{"compound": "FO2RbSe", "space_group": "P2_1/m, no. 11", "system": "biaxially strained by -0.8% in the (001) plane", "method": "r²SCAN", "remark": "doubtful", "electron effective mass [electron masses]": 1.11}